Formula & Symmetry & Case & Theory & Remark & Result \\
\hline
clean InN(0001)-(2×2) surface with In adatoms & - & reaction GeH4(g) → GeH3* + H* (dissociative adsorption; GeH3 goes to the In rest atom and H to the In adatom) at an adatom and the nearest rest atom (bare In and bare In), 1.30 nm² cell & RPBE//r²SCAN+rVV10 & r2SCAN+rVV10 missed its lab check on barriers; its electronic state is in doubt; the path was followed in a higher electronic state; the surface has already gained unpaired spins & activation barrier (from the adsorbed state) 0.73 eV; overall barrier (largest rise from any state to a later one) 0.82 eV \\
Pbca Hf$_{0.5}$Zr$_{0.5}$O$_2$ with 6.25% La cation-site substitution, 1.56% compensating O-site vacancies and 1.56% uncompensated O-site vacancies & - & stress-free, one quasi-random Hf15Zr15La2O62 cell & r²SCAN+rVV10 & - & effective coordination number of O 3.4; mean bond length of O 2.143 Å \\
ZrO$_2$ + 6.25 at.% Nd (cation basis), orthorhombic Pbca, antipolar, with 1.56% of O sites empty to balance the dopant charge & - & clamped to the polar phase's (001) plane at +2% biaxial strain, in its own lowest orientation, one quasi-random Zr30Nd2O63 cell & HSE06 on r²SCAN+rVV10 geometries & not checked against measurements; 4f levels left out & calculated band gap (counting any defect levels) 5.0 eV \\
a-InGaO (In:Ga = 1:2) & - & O atom (bonded to 3 Ga at 1.79 to 1.93 Å), defect-free, quenched sample 4 & LAK on r²SCAN geometries & such values missed their lab check; a learned potential made the glass; the sign means little, as η is near 1 & quadrupole coupling C_Q of ¹⁷O 4.20 MHz \\
(010)-oriented monoclinic HfO$_2$ between (110)-oriented molybdenum electrodes with an additional 5.6 oxygen atoms per square nanometre & - & O atom (bonded to 1 Hf at 1.97 Å and 2 Mo at 2.03 to 2.09 Å; 3.4 Å from the defect's centre; 1.3 Å outside the electrode's outer plane) at Y on Hf's site (3.0 Å into the monoclinic HfO2(010) from the electrode's outer plane) in a stack & r²SCAN ΔSCF & atoms' shifts narrowly missed their lab check; one small model of the interface; atoms move off their sites & core-level O 1s binding-energy shift (relative to the same atom without the defect) 0.39 eV \\
gas-phase reaction CuCp(PF3) → CuCp + PF3 & - & - & a collision-limit estimate on PBE0-D3(BJ) & not checked against measurements & log10 of an upper bound on the high-pressure rate constant in s⁻¹ (200 °C) -2.3; log10 of an upper bound on the high-pressure rate constant in s⁻¹ (300 °C) 1.3; log10 of an upper bound on the high-pressure rate constant in s⁻¹ (400 °C) 3.9 \\
α-quartz SiO2(10-10) with 7.6 vicinal silanols per nm² & - & ordered monolayer of the aminosilane C12H29NSi (O-H* + R-SiMe2(NMe2) → O-SiMe2R* + HNMe2, R = octyl), 2.55 molecules per nm², 2 per cell & optB88-vdW on rev-vdW-DF2 geometries & not checked against measurements & reaction energy per molecule (from the uncoated surface and the gas, negative if favourable) -1.49 eV \\
a free-standing (110) film of 6 cation layers cut from rutile (P42/mnm) TiO2 & - & 2×1 cell, bare, doped with 2 Lu for Ti and 1 O vacancy per 38 Å² cell, dopants in the middle layers & r²SCAN+rVV10 & not checked against measurements & solution energy (taking up bixbyite Lu2O3 and giving off rutile TiO2) 1.226 eV per Lu; magnitude of the change on doping in the vacuum-level step 0.90 eV \\
second transition state for H$_3$PO$_4$-assisted hydrolysis of the Si–O bond in the SiO$_2$ cluster model SiF$_3$-OSi(OH)F$_2$ in aqueous solution & - & 3 further explicit waters, etchant at 1 mol/L, associative path; at this point: H transfer & B3LYP-D4/C-PCM & - & Si-O distance (bond to the leaving group) 1.668 Å; magnitude of the imaginary frequency 331 cm-1 \\
molybdenum monocarbide & P-6m2, no. 187 & Na-for-Mo substitution, rich limits set by the pure elements or spontaneous vacancies, ignoring other compounds & PBEsol on r²SCAN geometries & not checked against measurements & solution energy (Mo-rich, Na from bulk Na) 6.11 eV; solution energy (C-rich, Na from bulk Na) 5.66 eV \\
amorphous In-Ga oxide (In:Ga = 3:1) & - & H atom (neighbours In at 1.86 Å (which has 4 O), In at 2.14 Å (5 O); nearest O at 2.56 and 2.70 Å) at an O vacancy with one H 2.6 Å away (charge 0; as H on metal; the missing O was bonded to 2 In and 1 Ga; the metals nearest to the vacant site are Ga at 1.9 Å, In at 2.3 Å, In at 2.3 Å, Ga at 3.0 Å and In at 3.4 Å) & DFT-r2SCAN & a learned potential made the glass; this form is never the stable one in HSE06 & net s spin on the atom (in its PAW sphere) 0.024 electrons \\
initially bare Ta(110), after adsorbing 9.8 O per nm² & - & reaction 1/2 O2(g) → O(surface), 0.92 nm² cell & r²SCAN+rVV10 & this method missed its lab check & mean reaction energy (from zero up to this coverage) -5.17 eV; mean reaction energy (from 6.5 per nm² up to this coverage) -4.87 eV \\